First-principles data

With r2SCAN+rVV10, we obtain for CsAs4O6I (P6/mmm) (at 300 K) a cubic anharmonic force as a percentage of the harmonic force at classical thermal displacements of 15, a 4ph percentage of the scattering rate of heat-carrying modes of 12 and a coherence contribution to lattice thermal conductivity in percent of 3. With HSE06+SOC, we obtain for free holes in In2WO6 (#136) a S at carrier concentration 1e+18 cm⁻³ and T = 900 K of 752 μV K⁻¹, a S at carrier concentration 1e+19 cm⁻³ and T = 900 K of 554 μV K⁻¹, a S at carrier concentration 1e+20 cm⁻³ and T = 900 K of 358 μV K⁻¹ and a S at carrier concentration 1e+21 cm⁻³ and T = 900 K of 182 μV K⁻¹. With r2SCAN+SOC, we obtain for vacancy-ordered double perovskite Rb2PdBr6 (#225) (remark: The undoped crystal's own electrons and holes change the coefficient by 10 μV/K or more up to 10¹⁹ per cm³ at 600 K and up to 10²⁰ at 900 K, and the second set's often at heavier doping and lower temperature too. Those values, of which some even have their sign reversed, hang on the gap, and on giving electrons and holes the same relaxation time. r2SCAN usually makes a gap too narrow. HSE06 gives these bands a gap of 1.22 eV) an intrinsic Seebeck coefficient at 300 K with DOS scattering of -833 μV K⁻¹, an intrinsic Seebeck coefficient at 600 K with DOS scattering of -454 μV K⁻¹ and an intrinsic Seebeck coefficient at 900 K with DOS scattering of -316 μV K⁻¹. Calculations on electrons in the conduction band of CaBi2O4 (#15) with r2SCAN+SOC yield a (S²σ/τ)_max at T = 300 K of 7.0 ×10¹⁰ W/(m K² s), a (S²σ/τ)_max at T = 600 K of 12 ×10¹⁰ W/(m K² s) and a (S²σ/τ)_max at T = 900 K of 14 ×10¹⁰ W/(m K² s).